DFT results

[r2SCAN+U+rVV10] CsCd₂MnI₈ (P1̄): n(Cs 5p) per atom summed over filled states = 6.0, Cs 5p-band center vs. VBM (occupied states) = -7.45 eV, n(Cd 4d) per atom summed over filled states = 10, Cd 4d-band center vs. VBM (occupied states) = -7.97 eV, n(Mn 3d) per atom summed over filled states = 5.3, Mn 3d-band center vs. VBM (occupied states) = -4.15 eV
[HSE06 hybrid DFT] CsDyVBr₆ (P312) (remark: 4f levels left out): calculated band gap = 4.09 eV
[r2SCAN shifted to the HSE06 gap] La₂Cd₂AsPO₂ (P4mm): calculated energy difference ΔE (absorption onset minus band gap) = 0.11 eV, direct absorption onset at α = 10 μm⁻¹ = 2.67 eV, direct-transition absorption coefficient α(589 nm) = 1.3 per μm, photovoltaic efficiency limit of a 0.5 μm film from direct optical transitions = 19.6 %
[r2SCAN meta-GGA] Ti₅Zn₂Ga (I4/mmm): titanium 3d density of states at the Fermi energy per eV per titanium atom = 0.82, zinc 3d density of states at the Fermi energy per eV per zinc atom = 0.013, gallium 4s density of states at the Fermi energy per eV per gallium atom = 0.012, gallium 4p density of states at the Fermi energy per eV per gallium atom = 0.14